Simulation summary

GaLa3O6 in No. 36, CB electrons by r²SCAN with spin–orbit coupling => Seebeck coefficient α for a doping density of 1e+18/cm³ at 600 K -536 uV/K, Seebeck coefficient α for a doping density of 1e+19/cm³ at 600 K -340 uV/K, Seebeck coefficient α for a doping density of 1e+20/cm³ at 600 K -159 uV/K, Seebeck coefficient α for a doping density of 1e+21/cm³ at 600 K -46 uV/K